{"compound": "Mg₄PdAg", "space_group": "P4/mmm", "method": "DFT-r2SCAN", "formation enthalpy [eV per atom]": -0.3}